DFT results

GeS [R3m], P substituting for S, 1 in 16 by AM05 (remark: doubtful: it includes the strain energy of another functional's geometry) → substitution energy 0.69 eV
L12 TiRh3, Zn-on-Rh substitution (Zn_Rh), 1 in 24 by r2SCAN+SOC (remark: doubtful: it includes the strain energy of another functional's geometry) → substitution energy -0.07 eV
Hf3Ti3C2N4 [P4mm, no. 99], Se-on-N substitution (Se_N) (site 3 of 4), 1 in 16 by vdW-DF (remark: doubtful: it includes the strain energy of another functional's geometry) → substitution energy 3.86 eV
TaSn2 [P3212, no. 153], Ge-on-Sn substitution (Ge_Sn), 1 in 18 by DFT (r2SCAN) → substitution energy -0.22 eV
PbSnSTe [P1, no. 1], Bi-on-Te substitution (Bi_Te) (next to 2 Pb and 4 Sn), 1 in 8 by DFT (LDA) (remark: doubtful: it includes the strain energy of another functional's geometry) → substitution energy 1.20 eV
Mg2CdZn3S6 [Cm], Cl substituting for S (next to 2 Cd and 2 Zn), 1 in 12 by hybrid DFT (HSE06) → substitution energy 1.70 eV
ZnCN2 [C2, no. 5], Zr-on-Zn substitution (Zr_Zn), 1 in 8 by DFT (r2SCAN) → substitution energy -0.59 eV
SrLa2O4 [Fd-3m, no. 227], Ba-on-La substitution (Ba_La), 1 in 8 by hybrid DFT (HSE06) → substitution energy 5.16 eV
R-phase BiFeO3, Pt-on-Fe substitution (Pt_Fe), 1 in 8 by r2SCAN+rVV10 → substitution energy 3.98 eV
FrK2As [Fm-3m, no. 225], Ba-on-K substitution (Ba_K), 1 in 16 by hybrid DFT (HSE06) (remark: doubtful: the k-mesh, or the interpolation on it, may be too coarse) → substitution energy -0.07 eV
rhombohedral LaGaO3, Sb-on-Ga substitution (Sb_Ga), 1 in 6 by DFT (r2SCAN) (remark: doubtful: two programs disagree under PBEsol) → substitution energy 4.34 eV
SrRuIr2Ga4 [R-3m, no. 166], Ba-on-Sr substitution (Ba_Sr), 1 in 4 by BEEF-vdW (remark: doubtful: it includes the strain energy of another functional's geometry) → substitution energy 0.30 eV
InAl3P3Sb [R3m, no. 160], Mg-on-Al substitution (Mg_Al) (next to 4 P), 1 in 12 by SevenNet-l3i5 (machine-learned potential) → substitution energy 0.09 eV
NaCl [Immm, no. 71], S-on-Cl substitution (S_Cl), under +0.75% of biaxial strain in the (110) plane, 1 in 16 by DFT (PBEsol) → substitution energy 3.53 eV
Tl2Pt2O7 [Fd-3m], Pb substituting for Tl, 1 in 8 by hybrid DFT (HSE06) (remark: doubtful: it includes the strain energy of another functional's geometry) → substitution energy 0.15 eV
BaLa2ZnO5 [I4/mcm, no. 140], Pb-on-Ba substitution (Pb_Ba), 1 in 4 by DFT (r2SCAN) → substitution energy 4.21 eV